Relaxed structures from a DFT study of interstitial Na at the C core of the 90° Shockley partial in SiC (F-43m)

They can include metastable forms and reference structures, such as a clean host or a free molecule. Learned potentials proposed many of the starting structures, and made any amorphous part.

The defect in the dipole's cell (C288NaSi288, charge -1), relaxed in r2SCAN:
577
Lattice="15.0888 -15.1411 0.0158 16.9147 15.1411 -0.0209 0 0 12.3218" pbc="T T T"
C 8.448 -7.876 0.011
Si 15.609 -7.258 0.006
Si 20.911 -7.253 0.004
C 15.633 -5.372 0.009
C 20.927 -5.389 0.011
Si 22.702 -4.779 0.022
Si 6.602 -4.695 0.007
Si 17.417 -4.745 0.008
C 17.494 -2.862 0.015
C 22.752 -2.906 0.03
C 27.878 -2.928 0.008
C 6.527 -2.804 0.003
C 12.182 -2.826 0.003
Si 2.884 -2.197 0.007
Si 14.017 -2.202 0.008
Si 19.282 -2.243 0.006
C 2.632 -0.309 0.029
C 14.264 -0.319 0.009
C 19.406 -0.349 0.05
Si 21.207 0.18 0.005
Si 0.829 0.319 0.001
Si 16.06 0.315 0.005
Si 6.055 0.362 0.015
C 21.657 2.141 0.001
C 16.268 2.204 0.005
C 27.309 2.162 0.005
C 11.069 2.346 -0.005
Si 18.073 2.831 0.004
Si 29.072 2.833 -0.009
Si 12.822 2.897 0.002
C 18.154 4.727 0.002
C 23.556 4.705 0.022
C 12.869 4.763 0.005
Si 25.369 5.341 -0.005
Si 14.632 5.375 0.003
Si 19.951 5.35 0.005
C 9.345 7.246 -0.004
C 14.642 7.252 0.002
C 19.969 7.251 -0.001
Si 11.109 7.858 0.015
Si 16.405 7.884 -0.004
Si 21.757 7.888 0.001
C 11.091 9.719 0.038
C 16.372 9.771 -0.01
C 21.734 9.789 -0.009
Si 12.841 10.351 0.002
Si 18.134 10.406 -0.012
Si 14.499 12.903 -0.016
Si 24.523 -2.311 0.132
Si 10.905 0.502 0.14
Si 23.584 2.804 0.089
C 25.084 -0.489 0.548
Si 8.809 0.508 1.167
C 26.619 -0.491 1.306
C 9.405 -2.733 1.449
C 13.078 -12.934 1.545
Si 14.833 -12.294 1.549
C 14.75 -10.405 1.547
C 20.038 -10.367 1.531
Si 11.141 -9.805 1.546
Si 16.515 -9.771 1.547
C 11.133 -7.887 1.543
C 16.495 -7.886 1.546
C 21.781 -7.883 1.541
Si 12.932 -7.256 1.547
Si 18.266 -7.252 1.545
C 12.96 -5.356 1.549
C 18.288 -5.373 1.547
C 7.55 -5.297 1.544
Si 20.065 -4.756 1.548
Si 9.366 -4.662 1.507
C 20.133 -2.876 1.546
Si 26.974 -2.33 1.54
Si 11.328 -2.153 1.529
C 22.113 -0.395 1.509
Si 30.224 0.311 1.519
C 3.27 2.228 1.531
C 13.64 2.216 1.545
C 8.448 2.321 1.467
Si 26.29 2.724 1.54
Si 15.42 2.845 1.547
Si 20.783 2.801 1.545
Si 4.989 2.905 1.516
Si 10.199 2.949 1.526
C 15.496 4.733 1.543
C 20.844 4.711 1.546
C 26.252 4.667 1.529
C 10.222 4.797 1.539
Si 6.703 5.404 1.509
Si 11.992 5.382 1.544
Si 17.276 5.364 1.542
C 17.295 7.255 1.538
C 22.668 7.256 1.544
Si 13.754 7.869 1.544
Si 19.074 7.888 1.537
C 13.727 9.742 1.543
C 19.047 9.784 1.531
Si 15.474 10.39 1.532
Si 20.825 10.43 1.53
C 15.394 12.274 1.522
Si 17.128 12.927 1.522
C 16.926 14.819 1.523
Si 23.552 -7.29 1.55
Si 7.547 -7.23 1.554
C 23.547 -5.446 1.558
Si 25.296 -4.83 1.612
Si 14.763 -4.734 1.55
C 3.833 -2.814 1.551
C 14.854 -2.843 1.558
Si 21.914 -2.284 1.554
Si 16.664 -2.21 1.556
Si 5.615 -2.144 1.565
C 5.346 -0.257 1.612
C 11.74 -0.302 1.592
C 16.846 -0.323 1.57
Si 3.493 0.343 1.562
Si 13.481 0.325 1.566
Si 18.642 0.31 1.569
C 24.395 2.111 1.647
C 18.935 2.199 1.551
Si 22.651 5.334 1.566
C 11.994 7.243 1.552
C 25.267 -2.986 1.689
Si 23.897 0.226 1.805
C 9.083 -0.278 2.891
Si 27.428 0.262 2.938
Si 8.596 -2.105 3.021
C 29.309 -0.337 3.001
Si 21.323 0.259 3.044
Si 7.581 2.95 3.016
C 7.585 4.803 3.044
Si 14.48 12.913 3.046
C 15.732 -12.927 3.087
Si 17.477 -12.285 3.091
C 12.061 -10.422 3.083
C 17.404 -10.402 3.086
Si 13.843 -9.783 3.084
Si 19.157 -9.759 3.082
C 8.444 -7.885 3.09
C 13.827 -7.888 3.085
C 19.137 -7.888 3.085
Si 15.612 -7.257 3.086
Si 20.901 -7.272 3.082
Si 10.238 -7.233 3.08
C 15.643 -5.368 3.087
C 20.905 -5.418 3.088
C 10.254 -5.305 3.069
Si 22.673 -4.846 3.092
Si 12.076 -4.706 3.088
Si 17.43 -4.736 3.087
Si 6.653 -4.638 3.09
C 22.674 -3.024 3.091
C 17.523 -2.851 3.089
C 27.863 -2.907 3.085
C 12.15 -2.808 3.101
C 6.648 -2.671 3.089
Si 2.878 -2.199 3.086
Si 14.005 -2.194 3.1
Si 19.316 -2.226 3.087
C 2.644 -0.308 3.087
C 14.254 -0.309 3.13
C 19.514 -0.337 3.081
Si 0.848 0.322 3.071
Si 10.851 0.347 3.093
Si 16.052 0.322 3.116
C 11.011 2.237 3.062
C 16.269 2.211 3.091
C 21.653 2.152 3.103
C 27.262 2.164 3.051
C 5.827 2.353 3.068
Si 18.074 2.843 3.089
Si 29.049 2.818 3.053
Si 12.786 2.854 3.079
C 12.848 4.733 3.083
C 18.156 4.737 3.084
C 23.548 4.68 3.118
Si 25.356 5.325 3.078
Si 9.347 5.403 3.075
Si 14.62 5.36 3.083
Si 19.955 5.356 3.085
C 14.635 7.24 3.082
C 9.344 7.253 3.083
C 19.979 7.264 3.078
Si 11.113 7.849 3.096
Si 16.401 7.878 3.078
Si 21.772 7.906 3.08
C 11.098 9.7 3.116
C 16.371 9.765 3.072
C 21.765 9.829 3.071
Si 12.836 10.356 3.084
Si 18.132 10.403 3.07
C 18.041 12.292 3.061
Si 24.358 -2.348 3.242
Si 6.02 0.503 3.215
Si 23.535 2.749 3.176
C 23.848 -0.512 3.685
Si 8.107 0.513 4.252
C 22.308 -0.504 4.417
C 26.762 -0.381 4.506
C 13.055 -12.939 4.614
Si 14.822 -12.301 4.623
C 14.744 -10.41 4.625
C 20.036 -10.362 4.631
Si 11.157 -9.783 4.623
Si 16.512 -9.773 4.626
C 11.144 -7.874 4.619
C 16.494 -7.887 4.626
C 21.783 -7.879 4.623
Si 18.265 -7.253 4.625
Si 23.553 -7.28 4.639
Si 7.545 -7.234 4.631
Si 12.939 -7.249 4.624
C 12.97 -5.353 4.623
C 18.289 -5.376 4.628
C 23.55 -5.429 4.645
C 7.549 -5.302 4.629
Si 20.065 -4.764 4.628
Si 9.362 -4.665 4.621
Si 14.774 -4.731 4.627
C 20.135 -2.892 4.629
C 3.816 -2.833 4.62
C 14.875 -2.843 4.63
C 9.396 -2.737 4.619
Si 21.913 -2.331 4.617
Si 26.97 -2.274 4.61
Si 16.69 -2.206 4.631
Si 5.58 -2.145 4.626
C 16.913 -0.32 4.634
Si 3.432 0.335 4.645
Si 18.724 0.311 4.624
Si 30.174 0.306 4.561
C 3.264 2.229 4.621
C 13.625 2.222 4.627
C 18.941 2.204 4.627
C 8.44 2.322 4.551
Si 15.413 2.848 4.626
Si 20.773 2.812 4.628
Si 26.35 2.803 4.621
Si 4.986 2.912 4.62
Si 10.194 2.904 4.601
C 15.491 4.735 4.625
C 20.84 4.718 4.627
C 26.287 4.711 4.611
C 10.218 4.769 4.611
Si 22.648 5.341 4.639
Si 6.705 5.404 4.595
Si 11.987 5.37 4.625
Si 17.274 5.365 4.623
C 11.993 7.232 4.632
C 17.293 7.254 4.619
C 22.665 7.26 4.623
Si 13.753 7.865 4.622
Si 19.073 7.883 4.618
C 13.727 9.737 4.617
C 19.044 9.777 4.61
Si 15.471 10.393 4.608
Si 20.819 10.421 4.609
C 15.385 12.282 4.592
Si 17.123 12.929 4.595
C 16.91 14.822 4.579
Si 25.308 -4.825 4.671
C 25.286 -2.976 4.71
Si 11.282 -2.155 4.654
C 5.173 -0.284 4.681
C 11.549 -0.269 4.7
Si 13.405 0.341 4.657
C 24.567 2.141 4.713
Si 25.008 0.249 4.897
C 7.828 -0.284 5.96
Si 27.585 0.257 6.048
C 10.27 -5.329 6.148
C 27.863 -2.922 6.145
Si 8.319 -2.138 6.093
C 19.618 -0.339 6.117
C 29.383 -0.341 6.111
Si 21.518 0.251 6.082
C 21.694 2.155 6.141
C 27.286 2.157 6.145
C 5.879 2.257 6.144
Si 29.057 2.827 6.143
Si 7.591 2.938 6.104
C 7.583 4.792 6.13
Si 18.134 10.407 6.149
C 18.043 12.296 6.139
Si 14.483 12.904 6.13
C 15.722 -12.927 6.165
Si 17.468 -12.284 6.17
C 12.065 -10.415 6.164
C 17.403 -10.397 6.167
Si 13.846 -9.779 6.167
Si 19.155 -9.74 6.163
C 8.446 -7.88 6.171
C 13.829 -7.883 6.166
C 19.143 -7.868 6.165
Si 15.614 -7.254 6.168
Si 10.244 -7.241 6.16
Si 20.913 -7.249 6.165
C 15.645 -5.364 6.169
C 20.932 -5.379 6.171
Si 22.707 -4.78 6.186
Si 6.602 -4.695 6.168
Si 12.087 -4.716 6.162
Si 17.435 -4.733 6.17
C 22.76 -2.901 6.186
C 6.527 -2.804 6.165
C 12.184 -2.825 6.162
C 17.534 -2.846 6.17
Si 2.883 -2.196 6.167
Si 14.02 -2.199 6.167
Si 19.34 -2.222 6.168
C 2.631 -0.309 6.189
C 14.264 -0.315 6.166
Si 0.828 0.32 6.159
Si 16.061 0.321 6.156
Si 6.057 0.362 6.177
C 16.268 2.211 6.164
C 11.067 2.348 6.157
Si 18.076 2.84 6.164
Si 23.553 2.759 6.198
Si 12.819 2.9 6.165
C 18.153 4.732 6.164
C 23.553 4.689 6.173
C 12.867 4.765 6.168
Si 19.953 5.348 6.167
Si 25.359 5.331 6.155
Si 9.347 5.392 6.15
Si 14.63 5.377 6.165
C 9.344 7.245 6.16
C 19.97 7.25 6.161
C 14.641 7.253 6.164
Si 11.111 7.85 6.173
Si 16.404 7.886 6.159
Si 21.757 7.889 6.16
C 11.093 9.704 6.19
C 16.372 9.771 6.151
C 21.734 9.79 6.152
Si 12.835 10.352 6.153
Si 24.537 -2.325 6.304
Si 10.9 0.504 6.303
C 25.077 -0.498 6.665
Si 8.808 0.509 7.33
C 26.623 -0.501 7.427
C 9.406 -2.732 7.609
C 8.447 2.322 7.63
C 13.07 -12.937 7.694
Si 14.827 -12.296 7.704
C 14.749 -10.406 7.705
C 20.038 -10.365 7.691
Si 11.143 -9.803 7.706
Si 16.515 -9.77 7.707
C 11.136 -7.885 7.704
C 16.497 -7.885 7.707
C 21.781 -7.878 7.701
Si 12.934 -7.254 7.707
Si 23.549 -7.281 7.715
Si 7.549 -7.228 7.712
Si 18.269 -7.247 7.708
C 12.963 -5.354 7.708
C 18.296 -5.369 7.71
C 23.546 -5.435 7.726
C 7.551 -5.296 7.704
Si 9.367 -4.66 7.666
Si 14.768 -4.732 7.709
Si 20.076 -4.746 7.715
C 20.156 -2.867 7.714
C 3.832 -2.814 7.712
C 14.864 -2.84 7.711
Si 21.947 -2.26 7.732
Si 26.973 -2.335 7.689
Si 11.33 -2.152 7.688
Si 16.68 -2.209 7.705
Si 5.614 -2.144 7.726
C 22.187 -0.381 7.682
C 16.887 -0.322 7.682
Si 3.491 0.344 7.721
Si 13.482 0.327 7.723
Si 18.71 0.303 7.653
Si 30.197 0.308 7.657
C 3.269 2.229 7.692
C 13.641 2.218 7.705
C 18.954 2.194 7.694
Si 26.289 2.726 7.691
Si 15.421 2.847 7.707
Si 20.803 2.786 7.706
Si 4.989 2.907 7.676
Si 10.199 2.95 7.689
C 15.496 4.735 7.705
C 20.853 4.703 7.704
C 26.259 4.672 7.689
C 10.222 4.797 7.701
Si 22.656 5.339 7.709
Si 6.703 5.408 7.67
Si 11.991 5.383 7.706
Si 17.277 5.364 7.704
C 11.993 7.243 7.714
C 17.295 7.256 7.7
C 22.67 7.259 7.7
Si 13.752 7.872 7.704
Si 19.075 7.888 7.698
C 13.723 9.746 7.699
C 19.047 9.784 7.692
Si 15.47 10.393 7.689
Si 20.825 10.43 7.691
C 15.387 12.277 7.672
Si 17.121 12.928 7.676
C 16.91 14.82 7.669
Si 25.303 -4.842 7.765
C 25.288 -3.022 7.826
C 5.345 -0.257 7.773
C 11.741 -0.301 7.751
C 24.413 2.134 7.762
Si 24.013 0.233 7.978
C 9.085 -0.277 9.054
Si 27.427 0.244 9.095
C 15.727 -12.928 9.244
C 12.063 -10.424 9.243
C 17.404 -10.402 9.247
Si 13.844 -9.785 9.245
Si 19.159 -9.756 9.242
C 13.827 -7.89 9.245
C 19.14 -7.885 9.246
Si 15.61 -7.26 9.247
Si 20.907 -7.26 9.244
Si 10.244 -7.226 9.24
C 15.638 -5.372 9.247
C 10.257 -5.3 9.229
Si 12.079 -4.704 9.247
Si 17.424 -4.743 9.249
C 17.509 -2.86 9.246
C 27.869 -2.908 9.242
C 6.648 -2.67 9.25
Si 2.875 -2.199 9.245
Si 8.598 -2.104 9.181
C 19.44 -0.351 9.194
C 2.637 -0.308 9.244
C 29.323 -0.338 9.153
Si 21.246 0.18 9.214
Si 0.838 0.321 9.225
Si 16.075 0.316 9.249
C 11.012 2.237 9.223
C 16.277 2.206 9.243
C 27.266 2.157 9.206
C 5.826 2.353 9.229
Si 18.084 2.829 9.24
Si 29.05 2.81 9.209
Si 12.787 2.854 9.24
Si 7.58 2.953 9.177
C 12.848 4.734 9.245
C 18.161 4.728 9.241
C 7.584 4.805 9.205
Si 25.377 5.345 9.236
Si 9.346 5.406 9.236
Si 14.621 5.361 9.244
Si 19.96 5.352 9.242
C 14.634 7.242 9.243
C 9.343 7.257 9.244
C 19.981 7.261 9.237
Si 16.4 7.88 9.239
Si 21.773 7.905 9.239
C 16.367 9.767 9.231
C 21.766 9.829 9.231
Si 12.835 10.358 9.243
Si 18.13 10.404 9.229
C 18.037 12.293 9.219
Si 14.483 12.917 9.202
Si 17.474 -12.286 9.25
C 8.451 -7.873 9.25
C 20.916 -5.403 9.254
Si 22.684 -4.794 9.264
Si 6.654 -4.637 9.25
C 22.712 -2.954 9.276
C 12.154 -2.806 9.258
Si 14.01 -2.194 9.254
Si 19.302 -2.243 9.254
C 14.269 -0.311 9.275
Si 10.855 0.347 9.254
C 21.671 2.144 9.268
Si 23.593 2.831 9.27
C 23.562 4.72 9.269
Si 11.112 7.853 9.26
C 11.099 9.702 9.28
Si 24.443 -2.282 9.374
Si 6.019 0.504 9.375
C 24.463 -0.483 9.545
Si 8.107 0.514 10.413
C 26.963 -0.403 10.749
Si 30.178 0.302 10.724
C 8.44 2.323 10.712
C 16.914 14.822 10.74
C 13.055 -12.943 10.777
Si 14.82 -12.305 10.784
C 14.743 -10.414 10.787
C 20.037 -10.362 10.792
Si 11.171 -9.77 10.784
Si 16.509 -9.779 10.787
C 11.15 -7.865 10.78
C 16.487 -7.897 10.788
C 21.785 -7.875 10.784
Si 18.255 -7.264 10.786
Si 23.553 -7.269 10.798
Si 7.548 -7.229 10.792
Si 12.941 -7.246 10.784
C 12.968 -5.353 10.783
C 18.267 -5.4 10.791
C 23.554 -5.416 10.806
C 7.55 -5.3 10.79
Si 20.038 -4.786 10.793
Si 25.311 -4.805 10.834
Si 9.364 -4.663 10.781
Si 14.769 -4.733 10.787
C 20.081 -2.951 10.799
C 3.814 -2.833 10.78
C 14.864 -2.847 10.789
C 9.398 -2.735 10.779
Si 21.849 -2.318 10.805
Si 27.011 -2.287 10.791
Si 11.287 -2.155 10.813
Si 16.674 -2.214 10.788
Si 5.579 -2.145 10.786
C 21.67 -0.583 10.79
C 5.17 -0.283 10.84
C 16.887 -0.329 10.788
Si 3.428 0.335 10.804
Si 13.419 0.337 10.812
Si 18.686 0.292 10.78
Na 23.013 0.916 10.799
C 3.262 2.228 10.78
C 13.63 2.218 10.785
C 18.939 2.189 10.786
Si 15.419 2.841 10.783
Si 20.766 2.811 10.791
Si 26.402 2.833 10.786
Si 4.984 2.912 10.78
Si 10.195 2.905 10.761
C 15.494 4.73 10.783
C 20.842 4.718 10.787
C 26.309 4.736 10.774
C 10.218 4.769 10.77
Si 22.648 5.346 10.8
Si 6.705 5.407 10.756
Si 11.986 5.372 10.787
Si 17.277 5.359 10.781
C 11.992 7.237 10.796
C 17.294 7.251 10.778
C 22.667 7.262 10.785
Si 13.753 7.867 10.784
Si 19.073 7.882 10.777
C 13.726 9.739 10.78
C 19.043 9.777 10.769
Si 15.47 10.395 10.77
Si 20.819 10.42 10.77
C 15.385 12.284 10.755
Si 17.123 12.93 10.757
C 25.309 -2.957 10.881
C 11.559 -0.27 10.858
C 24.659 2.216 10.884
Si 25.254 0.199 10.986
C 7.827 -0.284 12.12
C 15.722 -12.929 12.328
Si 17.468 -12.286 12.331
C 12.07 -10.411 12.328
C 17.402 -10.4 12.329
Si 13.848 -9.778 12.329
Si 19.154 -9.743 12.325
C 13.826 -7.885 12.327
C 19.14 -7.873 12.327
Si 10.246 -7.238 12.321
C 10.27 -5.327 12.31
Si 12.087 -4.717 12.324
Si 8.319 -2.138 12.253
C 29.438 -0.343 12.308
Si 27.664 0.266 12.278
C 5.879 2.257 12.304
Si 7.591 2.938 12.263
C 7.583 4.793 12.29
Si 9.348 5.393 12.309
C 18.043 12.296 12.302
